{"compound": "TaNb₃Mo₃Al", "space_group": "#146", "method": "MACE-MPA-0 (machine-learned potential)", "average volume per atom [Å³ per atom]": 17.0}
{"compound": "FeCo5Al2", "space_group": "I4/mmm", "method": "DFT (PBEsol)", "electronic density of states near the Fermi level (within about 0.2 eV) [states/eV per atom]": 0.899, "spin polarisation near the Fermi level [%]": -57.16, "max. atomic spin moment ms [μ_B]": 2.672}